Hf2Ta2Se2Te5S in Cm
functional: r²SCAN+rVV10
remark: doubtful: the cells may differ in a second way, such as a distortion that only some of them made, so their differences needn't come from the stated change
V/N: 27 Å^3/atom

tetragonal Pt6AuGa in P4/mmm, no. 123
functional: AM05
average DOS within approximately ±0.4 eV of the Fermi level: 0.878 states/eV per atom